First-principles data

crystal & case & theory & remark & apparent activation energy relative to the gas-phase reactant [eV] \\
\hline
the reaction HCOOH* → COOH* + H* on Ru(0001) precovered with 9.8 CO per nm² & 1.02 nm² cell & RPBE//rev-vdW-DF2 & any barrier to entering the layer is left out & 1.24 \\